{"formula": "aluminum nitride AlN", "sg": "P63mc", "case": "(10-10) cleavage through a layer of substitutional Zn on Al sites, B4 structure, planar density of zinc atoms 1.62/nm², equivalent to 1 in 4 primitive cells of the plane, zero net cell charge, atomic layers 1.79 Å apart at the cleavage plane, each half ending in Al and N", "xc": "HSE06 on r2SCAN geometries", "remark": "not checked against measurements; may depend on the slab's thickness", "change in the relaxed work of separation per Zn atom (its segregation energy from the crystal to the new surface, negative if it embrittles) [eV]": -1.82, "relative change in the relaxed work of separation (from the pure crystal's) [%]": -10.1, "relaxed work of separation (both faces together) [J/m²]": 4.20}